First-principles data

| Crystal | Symmetry | System | Functional | Theoretical Eg^dir [eV] |
|---|---|---|---|---|
| Sr2SeBr2 | R-3m | atomically thin sheet, 1 layer thick | HSE12 | 5.189 |
| ordered Cd0.25Hg0.5Zn0.25S(11-20) surface | P3m1 | 4.0 Å slab | DFT-HSE06 | 2.743 |
| PbN3Br(010) surface | Pnma | 6.3 Å slab | HISS | 3.435 |
| Na2LiCoH6(110) surface | Fm-3m | 7.4 Å slab | DFT (LDA) | 1.402 |